Calculated properties

r²SCAN gives the sodium magnesium chloride NaMgCl3 (No. 62) (temperature: 300) a lattice thermal conductivity along the c axis at 300 K (BTE, r2SCAN) of 1.21 W/m-K.
r²SCAN gives the rubidium thallium zinc oxide RbTlZn3O4 (No. 5) (temperature: 300) a lattice thermal conductivity along the c axis at 300 K (BTE, r2SCAN) of 1.67 W/m-K.